Calculated properties

## trigonal InSbCl₃I₃ in P3, #143
MACE-MPA-0+D3(BJ) (machine-learned potential) results
volume: 37.0 Å³ per atom